DFT results

| crystal | space group | system | method | remark | result |
|---|---|---|---|---|---|
| amorphous indium-gallium oxide (3:1 In:Ga) | - | In atom (bonded to 5 O; 3.06 Å from the defect) at interstitial H (charge -1; as a hydroxyl; nearest metals Ga at 2.5 Å, In at 2.6 Å, In at 2.9 Å, Ga at 3.0 Å and In at 3.1 Å) | HSE06 on r²SCAN geometries | such values missed their lab check, which had only other elements; a learned potential made the glass; metals trap two of the electrons, and in HSE06 such forms are almost never as stable as charge +1; the sign means little, as η is near 1 | quadrupole coupling C_Q of ¹¹⁵In 175 MHz |
| a-In–Ga–Zn–O with cation ratio In:Ga:Zn = 4:1:1 | - | O atom (neighbours Zn at 1.94 Å (which has 4 O), Zn at 1.95 Å (4 O), In at 2.02 Å (3 O); 2.99 Å from the defect) at an O vacancy holding one H (charge -1; as H on metal; the missing O was bonded to 3 In and 1 Ga; nearest metals In at 2.2 Å, In at 2.2 Å, Ga at 2.6 Å, In at 2.9 Å and In at 3.0 Å) | LAK ΔSCF on r²SCAN geometries | not checked against measurements; a learned potential made the glass; metals trap two of the electrons, and in HSE06 such forms are almost never as stable as charge +1; includes a lasting rearrangement of the glass; without the cell's charged background, about 0.2 eV higher per unit of positive charge | core-level O 1s binding-energy shift (relative to its element's mean in the defect-free film) -0.50 eV |
| TiN | Fm3̄m, no. 225 | in shear on (001) along [110], other stresses relaxed | r²SCAN | not checked against measurements | engineering shear strain at the peak stress 28 % |
| A-La₂O₃ | - | V_O defect, charge -2, spin 1, on the O site with 4 La at a mean 2.39 Å, about C3v symmetry, nucleus: La with 6 O at 2.42 to 2.81 Å, with the most spin | DD-PBE0 on HSE06 geometries | - | net spin on the atom (in its Voronoi cell) 0.434 electrons |
| Ru₂Al₃ | I4/mmm, no. 139 | single Al self-diffusion hop by the vacancy mechanism, 2.77 Å jump with fractional vector 0, 0, -0.19, from the 2a Al site to the 4e Al site | RPBE + a wind-force scattering model | the same calculation in r2SCAN missed its lab check; its sign is often wrong in transition metals | electron-wind coefficient K, the wind's effective charge times the resistivity (negative if pushed along the electron flow) (current along the jump) -83 μΩ cm |
| the aqueous conversion of [Sb(C4H3O6)(OH)]⁻ (distorted trigonal pyramidal, singlet, ligand bound by 1 alcohol O and 1 carboxyl O, protonated at alcohol O) to [Sb(C4H2O6)(H2O)]⁻ (seesaw, singlet, ligand bound by 2 alcohol O and 1 carboxyl O) | - | balanced by liquid water; ligand, in any protonation state: L-tartrate | PBE0-D3(BJ)/SMD//B3LYP-D4 with no outer waters | not checked against measurements | standard Gibbs energy change at 25 °C 6.9 kJ/mol |
| amorphous In-Ga-Zn oxide (In:Ga:Zn = 5:1:3) | - | Zn atom (neighbours O at 1.91, 1.96 and 1.96 Å; nearest metal Ga at 2.84 Å; 1.73 Å from the defect) at an O vacancy (charge +1; the missing O was bonded to 1 In, 1 Ga and 1 Zn; nearest metals Ga at 1.6 Å, Zn at 1.7 Å, In at 2.3 Å, Zn at 3.4 Å and In at 3.5 Å) | LAK on r²SCAN geometries | a learned potential made the glass; it may ionize in a larger cell; this form is never the stable one in HSE06 | net s spin on the atom (in its PAW sphere) 0.027 electrons; net p spin on the atom (in its PAW sphere) 0.042 electrons; net d spin on the atom (in its PAW sphere) 0.015 electrons |
| Al-site Ta at the [11̄0] symmetric tilt Σ3 (111) grain boundary in CsCl-type RhAl | - | one solute atom per 0.61 nm² | r²SCAN | not checked against measurements; the fracture surfaces are metastable | Rice-Wang change in the work of separation per solute atom (negative if embrittling) (solute at its most stable site on either fracture surface) -1.01 eV; change in the work of separation per area (solute at its most stable site on either fracture surface) -0.26 J/m²; free-surface segregation energy from a substitutional site in bulk RhAl (negative if bound) (solute at its most stable site on either fracture surface) -1.44 eV |
| amorphous SiO₂ with 4.1 OH/nm² | - | band of the bend of OH bonded to Si (mixed with the Si-O stretch of OH bonded to Si; motion of the slab's own bonds; the higher in wavenumber of 2 such; one mode per cell) at the reacting site before the step O-H* + SiH2I2 → O-SiH2I* + HI, 1.5 nm² cell | rev-vdW-DF2 | not checked against measurements; one small patch, and a learned potential made the glass; less sure, as it couples to atoms that were held | infrared intensity (per cell, field normal to the surface) 87 km/mol |
| solid C5H10Si (SMILES C#C[Si](C)(C)C) | - | molecular crystal, space group P21, 6 formula units per primitive cell | rev-vdW-DF2 | - | density 0.966 g/cm³; lattice constant along the unique axis 5.578 Å; lowest optical phonon wavenumber at Γ 26 cm-1 |
| B-Nb2O5 | C2/c | interstitial Mo | r²SCAN with HSE06 band edges | a lower state may be missing; less sure for a partly filled d or f shell; the host's gap is unsure | transition level above valence band (+1/0) 3.35 eV; transition level below conduction band (+1/0) 0.71 eV |
| an isolated pair of neutral Sr and Ru atoms | - | lowest electronic state found, relative to the separate atoms | scalar-relativistic MP2 | not checked against measurements; less sure, as one determinant describes the pair poorly | interaction energy (2.2 Å apart) -1.036 eV |
| gas-phase reaction Al(C2H5)2(acac) → Al(C2H5)(acac) + C2H5 | - | acac: acetylacetonate | ωB97M-V//PBE0-D3(BJ) | not checked against measurements | reaction enthalpy at 298 K 312.4 kJ/mol |
| (1̄11)-oriented monoclinic HfO₂ after surface hydroxylation (2.3 × 10¹⁴ terminal and 2.3 × 10¹⁴ bridging OH groups/cm²) | - | C atom (in C3H5O2; bonded to 3 H and C) of reacted EtCOOH (split into C3H5O2 (on Hf) and H (on O)), coverage 0.76 per nm² | HSE06 ΔSCF on r²SCAN+rVV10 geometries | its lab check passed, but had no case like this; other products may be lower | core-level C 1s binding energy (from the vacuum level of the adsorbate-free surface, calibrated to one measured line) 290.36 eV |
| monoclinic ZrO₂, space group P21/c | - | clamped to the polar phase's (001) plane at -1% biaxial strain, in its own lowest orientation | r²SCAN+rVV10 | - | effective coordination number of Zr 6.7; mean bond length of Zr 2.133 Å; effective coordination number of O 3.4; mean bond length of O 2.132 Å |
| wurtzite Zn0.67Mg0.33O with Al on 4.17% of the cation sites and compensating vacancies on 2.08% of the cation sites | - | stress-free, one quasi-random Zn29Mg16Al2O48 cell | r²SCAN+rVV10 | not checked against measurements | electromechanical coupling kt² 14.0 % |
| 2H-WSe₂ (space group P63/mmc) with Ta replacing 4.17% of the W atoms (6.7×10²⁰ cm⁻³) | - | bulk layered crystal, periodic array of neutral dopants, at the undoped r2SCAN+rVV10 lattice, no spin-orbit coupling | TASK on r²SCAN+rVV10 geometries | the same calculation in HSE06 missed its lab check; the sampled k-points may miss some valleys | optical effective mass of the holes 0.861 m_e; unscreened plasma energy 1.04 eV |
| trigonal Te | P3121 | N on Te's site, with the pure elements as reservoirs | r²SCAN+rVV10 with HSE06 band edges | an unsure finite-size correction; not checked against measurements | formation energy with Fermi level in mid gap 2.75 eV; most stable charge with Fermi level in mid gap -1 e |
| amorphous InGaZnO4 (cooled at 270 K/ps) | - | O atom (neighbours Ga at 1.86 Å (which has 4 O), In at 2.08 Å (5 O), Zn at 2.24 Å (6 O), In at 2.30 Å (4 O); 3.53 Å from the defect) at an O vacancy holding one H (charge -1; as H on metal; the missing O was bonded to 2 In, 1 Ga and 1 Zn; nearest metals In at 1.9 Å, Ga at 1.9 Å, Zn at 2.0 Å, In at 2.7 Å and Ga at 3.6 Å) | r²SCAN ΔSCF | not checked against measurements; a learned potential made the glass; it may ionize in a larger cell; metals trap two of the electrons, and in HSE06 such forms are almost never as stable as charge +1; without the cell's charged background, about 0.2 eV higher per unit of positive charge | core-level O 1s binding-energy shift (relative to its element's mean in the defect-free film) 0.04 eV |
| 4H-SiC | - | Mo_Si defect, on the quasi-cubic site of Si, net spin 1 μB at charge +1 and 2 μB at charge 0 | DD-r²SCAN + one-dimensional multiphonon theory with HSE06 coupling | from an extrapolated curve; other routes probably dominate; such values missed their lab check badly, and real capture can be far faster | direct multiphonon capture cross-section at 300 K (hole capture at charge 0) 1.4e-19 cm² |
| aqueous half-reaction [MoO2Cl2(H2O)2] + H⁺ + e⁻ ⇌ [MoOCl2(OH)(H2O)2] | - | - | ωB97M-V/SMD//B3LYP-D4 with no outer waters | this method missed its lab check; the method's mean absolute error on like measurements is 0.49 V | standard reduction potential vs SHE 0.52 V |
| N dangling bond with three Ga back bonds close to the interface of HfO₂ on (0001) GaN | - | 1.2 Å into the GaN from interface 2, the N face, (000-1), of GaN against HfO2, Fermi level at the VBM of GaN, against H2 molecules | HISS | one site in one model; not checked against measurements | formation energy from the H-passivated site (charge 0) 2.47 eV; formation energy from the H-passivated site (charge -1) 3.68 eV |
| gaseous PFCl⁻ | - | singlet, anion of: chlorofluorophosphorus | B2GP-PLYP-D3(BJ)//ωB97X-D3(BJ) | - | electronic energy of the triplet relative to the singlet 0.31 eV |
| gas-phase dissociation CH2Ph⁻ → C7H6⁻ (SMILES [CH]c1ccccc1) + H | - | parent molecule: benzyl radical | ωB97M-V//ωB97X-D3(BJ) | not checked against measurements | dissociation energy at 0 K 4.39 eV |